{"compound": "MnGeSe4", "space_group": "P2/m, monoclinic", "system": "nanosheet, number of layers: 2", "method": "r2SCAN+rVV10", "calculated band gap [eV]": 0.0}
{"compound": "MnRh2In", "space_group": "Fm-3m, cubic", "system": "lead incorporated on the indium sublattice, sublattice concentration 1/8", "method": "r2SCAN+rVV10", "remark": "not the ground state", "energy of substitution [eV]": 0.6}
{"compound": "Hf3RuZn2", "space_group": "P4/mmm, tetragonal", "system": "(110) facet, 6.9 Å slab", "method": "MACE-MPA-0 (machine-learned potential)", "surface formation energy [J m-2]": 1.7}
{"compound": "Mg3PdIn", "system": "(001)-oriented film, thickness: approx. 9 Å, indexing: ordered cell, substitution: Tl for outermost In", "method": "HSE06 hybrid DFT", "calculated band gap [eV]": 0.0}
{"compound": "NbSn2PtTe4Se4", "space_group": "P2/m", "method": "r2SCAN+D3(BJ)", "remark": "doubtful: the cell and its end members may not have kept one structure", "mixing energy relative to NbSn2PtTe8 and NbSn2PtSe8 in the P2/m structure [meV atom⁻¹]": 4.233}
{"compound": "Ba2AgSbO6", "space_group": "I4/m, tetragonal", "system": "neutral oxygen vacancy (5-fold site), 50 atoms per supercell, pure elements as reference", "method": "r2SCAN+D3(BJ)", "defect formation enthalpy ΔH_f [eV]": 1.5}
{"compound": "Au3Cu", "space_group": "Pm-3m, cubic", "system": "mercury incorporated on the gold sublattice, 8.33% Hg-doped", "method": "r2SCAN meta-GGA", "DOS near E_F (about ±0.4 eV) [states/eV per atom]": 0.270}
{"compound": "RuCo2Ni2Al5", "space_group": "Amm2, orthorhombic", "system": "(010) facet, 6.0 Å slab", "method": "HSE06 hybrid DFT", "magnetic moment per atom [μB per atom]": 0.3}
{"compound": "Al3PAsSb", "space_group": "P1, triclinic", "system": "titanium incorporated on the aluminum sublattice (site 6 of 6), sublattice concentration 1/24", "method": "HSE06 hybrid DFT", "calculated largest gap near E_F [eV]": 1.309, "calculated HOMO-LUMO gap [eV]": 1.309, "net spin magnetic moment per cell [μ_B]": 1, "max. atomic spin moment m_s [μ_B]": 0.894}
{"compound": "HgGe2S2", "space_group": "R-3m, rhombohedral", "system": "selenium incorporated on the sulfur sublattice, sublattice concentration 1/14", "method": "GGA-PBEsol", "energy of substitution [eV]": 0.1}
{"compound": "In4SbSe3", "space_group": "I4/mmm, tetragonal", "method": "PET-MAD-S 1.6 (machine-learned potential)", "bulk modulus B [GPa]": 56}
{"compound": "Rb2LiRhH6", "space_group": "P-3m1, trigonal", "system": "neutral rhodium vacancy, 60-atom supercell", "method": "DFT-LDA", "net spin magnetic moment per cell [μ_B]": 3, "max. atomic spin moment m_s [μ_B]": 0.113}
{"compound": "Ta3NbMoS10", "space_group": "R3m, rhombohedral", "system": "neutral sulfur vacancy (site 4 of 10), 45 atoms per supercell, pure elements as reference", "method": "DFT-LDA", "remark": "doubtful: it includes the strain energy of another functional's geometry", "defect formation enthalpy ΔH_f [eV]": 3.1}
{"compound": "CsRhSe2", "space_group": "P-3m1, trigonal", "system": "(11-20) facet, 9.7 Å slab", "method": "HSE06 hybrid DFT", "calculated band gap [eV]": 1.0}
{"compound": "CsRbAgSb", "space_group": "P21/m, monoclinic", "system": "neutral antimony vacancy, 32-atom supercell", "method": "r2SCAN+D4", "remark": "doubtful: the moment doesn't fit the electron count, so bands are partly filled on this k-mesh", "calculated largest gap near E_F [eV]": 0.782, "calculated HOMO-LUMO gap [eV]": 0.000}
{"compound": "Cs2S", "space_group": "Pnma", "system": "(001) surface, 15.4 Å film", "method": "r2SCAN meta-GGA", "electron affinity χ [eV]": 0.6}
{"compound": "MgYZn2In", "space_group": "F222", "method": "MACE-MPA-0 (machine-learned potential)", "bulk modulus B [GPa]": 65}
{"compound": "V4Fe4Ir5", "space_group": "I4/m", "method": "SevenNet-l3i5 (machine-learned potential)", "bulk modulus B [GPa]": 239}
{"compound": "MgBePbGeP4", "space_group": "I-4", "method": "GGA-PBEsol", "CBM effective mass [m₀]": 0.32}
{"compound": "Hf2Ge", "space_group": "I4/mcm", "method": "r2SCAN+SOC", "DOS near E_F (about ±0.4 eV) [states/eV per atom]": 0.376}
{"compound": "Au3Sn4", "space_group": "C2/m, monoclinic", "system": "(100) facet, 7.5 Å slab", "method": "HSE06 hybrid DFT", "calculated band gap [eV]": 0.0}
{"compound": "Mo7Ni", "space_group": "Im-3m, cubic", "system": "neutral molybdenum vacancy (next to 8 Mo), 32-site supercell, μ_Mo at the Mo-rich limit", "method": "TM", "remark": "doubtful: it includes the strain energy of another functional's geometry", "defect formation enthalpy ΔH_f [eV]": 3.2}
{"compound": "CaTlSbCl6", "space_group": "P312, trigonal", "system": "(11-20) facet, 7.0 Å slab", "method": "HSEsol", "electron affinity χ [eV]": 3.2}
{"compound": "pyrite-type SiN2", "system": "gallium incorporated on the nitrogen sublattice, sublattice concentration 1/32", "method": "DFT-LDA", "net spin magnetic moment per cell [μ_B]": 2, "max. atomic spin moment m_s [μ_B]": 0.673}